First-principles data

[TASK] oxygen vacancy with an added hydrogen atom near the interface of orthorhombic Hf0.5Zr0.5O2(100) deposited on amorphous SiO2, in the amorphous SiO2, 5.7 Å away from interface 1 (remark: one site in one model; shallow levels aren't counted; the passivant doesn't stay bonded at the defect; includes a wider rearrangement of the stack): favoured charge state with the Fermi level at the valence band edge of orthorhombic Hf0.5Zr0.5O2 = 3 e, q_stable at EF = E_CBM of orthorhombic Hf0.5Zr0.5O2 = -1 e
[DFT (r2SCAN)] an O vacancy near the interface of orthorhombic Hf0.5Zr0.5O2(100) on amorphous Al2O3, 0.1 Å into the amorphous Al2O3 from interface 2, at a site bonded to 2 Al + 1 Hf + 1 Zr (remark: one site in one model; shallow levels aren't counted; a lower structure may be missing): favoured charge state with the Fermi level at the valence band edge of orthorhombic Hf0.5Zr0.5O2 = 2 e, q_stable at EF = E_CBM of orthorhombic Hf0.5Zr0.5O2 = -1 e